First-principles data

Calculations on In2Ga3As2Sb3 [Imm2, No. 44] with MACE-MPA-0 (machine-learned potential) yield a mean atomic volume of 29.8 Å³/atom.